First-principles data

When a (101)-oriented V2CuO6 surface (space group No. 2) (on: anion) is calculated with r²SCAN+U, the energy of adsorption of CH3 at an anionic site is 0.49 eV.